Computed values

According to GGA-PBEsol, CaSr$_{2}$Ba$_{2}$O$_{5}$ [Cm] has a formation energy per atom of -2.72 eV per atom.